PtGeTe (space group P213) by HSE06 -> calculated band gap Eg 0.53 eV
ordered CaMn₂As₁.₅P₀.₅ (space group C2/m, #12) by r²SCAN+rVV10 -> heat of formation -0.93 eV/atom